First-principles data

formula, case, theory, remark, result
gas-phase reaction Si(NHiPr)(OMe)3 → SiH(OMe)3 + HN=CMe2, -, CCSD(T)//PBE0-D3(BJ), not checked against measurements, reaction enthalpy at 298 K 153.6 kJ/mol
gas-phase insertion Al(CH3CH(CH3)O)(CH3)2 + SiH2 → Al(CH3CH(CH3)O)(SiH2CH3)(CH3), -, PBE0-D3(BJ)//ωB97X-D3(BJ), -, enthalpy of reaction at 298 K -241.1 kJ/mol
gas-phase reaction IrF3 + H2 → IrHF2 + HF, -, ωB97M-V//PBE0-D3(BJ), not checked against measurements, reaction enthalpy at 298 K -105.3 kJ/mol; G(products) − G(reactants) at 298 K and 1 bar -110 kJ/mol; G(products) − G(reactants) at 500 K and 1 bar -113 kJ/mol; G(products) − G(reactants) at 700 K and 1 bar -116 kJ/mol
protonolysis reaction Ga(C2H5)3(g) + N2H4(g) → Ga(NH2NH)(C2H5)2(g) + C2H6(g), -, PW6B95-D3(BJ)//ωB97X-D3(BJ), -, enthalpy of reaction at 298 K -72.1 kJ/mol
gas-phase ligand exchange between AlF3 and SiH2I2 to form AlF2I and SiH2FI, -, r2SCAN-D4//ωB97X-D3(BJ), not checked against measurements, enthalpy of reaction at 298 K -19.4 kJ/mol
gas-phase reaction CH2CCHC(CH2)OH → CH2CCHCCH + H2O, -, PBE0-D3(BJ), not checked against measurements, reaction enthalpy at 298 K 152.8 kJ/mol; entropy change on reaction at a temperature of 298 K and a pressure of 1 bar 163 J/(mol K)
gas-phase reaction Al(acac)(CH3)2 → Al(CH3)2 + acac, acac: acetylacetonate, RPBE//PBE0-D3(BJ), not checked against measurements, reaction enthalpy at 298 K 495.4 kJ/mol
gas-phase formation of SiHCl2SiCl3 and HCl from SiCl4 and SiH2Cl2 by silylation, -, r2SCAN-D4//ωB97X-D3(BJ), not checked against measurements, enthalpy of reaction at 298 K 90.4 kJ/mol
vapor-phase SiH4 addition to MoO2Br2 producing MoH(O)(SiH3O)Br2, -, PBE0-D3(BJ)//ωB97X-D3(BJ), not checked against measurements, enthalpy of reaction at 298 K -45.6 kJ/mol
the gas-phase ligand exchange Al(CH3)2Cl + Zn(C2H5)2 → Al(C2H5)(CH3)2 + Zn(C2H5)Cl, -, r2SCAN-D4//ωB97X-D3(BJ), not checked against measurements, enthalpy of reaction at 298 K 13.6 kJ/mol
gas-phase reaction SiI3OCH(CH2N(CH3)2)(CH3) → CH3N(CH3)CH2CHCH2 + SiI3OH, -, r2SCAN-D4//PBE0-D3(BJ), not checked against measurements, reaction enthalpy at 298 K 77.8 kJ/mol
gas-phase reaction TaF4(NiPr2) → TaHF4 + iPrN=CMe2, -, CCSD(T)//PBE0-D3(BJ), not checked against measurements, reaction enthalpy at 298 K 201.5 kJ/mol
gas-phase reaction cyclo[C(C(CH2)(CH3))CHCHC(CH3)CHCH] → cyclo[C(C(CH2)2)CHCHC(CH3)CHCH] + H, -, ωB97M(2)//PBE0-D3(BJ), -, reaction enthalpy at 298 K 371.3 kJ/mol
gas-phase reaction Al(C2H5)2(CH3O) → Al(C2H5)(CH3O) + C2H5, -, PBE0-D3(BJ), not checked against measurements, reaction enthalpy at 298 K 301.0 kJ/mol; entropy change on reaction at a temperature of 298 K and a pressure of 1 bar 191 J/(mol K)
the gas-phase reaction SeH(NiPr2) → Se + HNiPr2, -, CCSD(T)//PBE0-D3(BJ), not checked against measurements, reaction enthalpy at 298 K 111.0 kJ/mol
gas-phase reaction CH2CCHCCH → CH2CCCCH + H, -, optB88-vdW//PBE0-D3(BJ), -, reaction enthalpy at 298 K 324.4 kJ/mol
gas-phase reaction Ir(EtCp)(cod) + H2O → Ir(OH)(cod) + EtCpH, "cod: 1,5-cyclooctadiene", ωB97M(2)//PBE0-D3(BJ), not checked against measurements, reaction enthalpy at 298 K 239.3 kJ/mol
gas-phase reaction IrBr3 + NH3 → IrBr2(NH2) + HBr, -, PBE0-D3(BJ), not checked against measurements; a ground state's spin is unsure, reaction enthalpy at 298 K 22.1 kJ/mol; reaction entropy at a temperature of 298 K and a pressure of 1 bar -18 J/(mol K)
vapor-phase SiH4 addition to OsO4 producing OsO2(SiH3O)(OH), -, PW6B95-D3(BJ)//ωB97X-D3(BJ), not checked against measurements, enthalpy of reaction at 298 K -202.9 kJ/mol
gas-phase formation of SiH3SiF3 and HF from SiF4 and SiH4 by silylation, -, ωB97M-V//ωB97X-D3(BJ), not checked against measurements, enthalpy of reaction at 298 K 157.7 kJ/mol; Gibbs free energy change for the reaction at 100 °C and 1 bar 149.0 kJ/mol; Gibbs free energy change for the reaction at 200 °C and 1 bar 146.7 kJ/mol; Gibbs free energy change for the reaction at 300 °C and 1 bar 144.1 kJ/mol; Gibbs free energy change for the reaction at 400 °C and 1 bar 141.5 kJ/mol
the gas-phase oxidative addition IrCl(CO)3 + Si2H6 → Ir(SiH3)2Cl(CO)3, -, r2SCAN-D4//ωB97X-D3(BJ), the same calculation in ωB97M-V missed its lab check on transition metals' reaction enthalpies, enthalpy of reaction at 298 K -89.3 kJ/mol
gas-phase reaction Mo(acac)3 → Mo(CH3C(O)CHC(CH2)O)(acac)2 + H, acac: acetylacetonate, rev-vdW-DF2//PBE0-D3(BJ), not checked against measurements, reaction enthalpy at 298 K 304.6 kJ/mol
gas-phase reaction Al(CH3CH(CH2)CH3)2(hfac) → Al(CF2C(O)CHC(CF3)O)(CH3CH(CH2)CH3) + CH3CH(CH2F)CH3, hfac: hexafluoroacetylacetonate, ωB97M(2)//PBE0-D3(BJ), not checked against measurements, reaction enthalpy at 298 K 112.6 kJ/mol
gas-phase metathesis of Al(CH3)2Cl with SiH3N(CH3)2 to form Al(N(CH3)2)(CH3)Cl and SiH3CH3, -, CCSD(T)//ωB97X-D3(BJ), not checked against measurements, enthalpy of reaction at 298 K -45.5 kJ/mol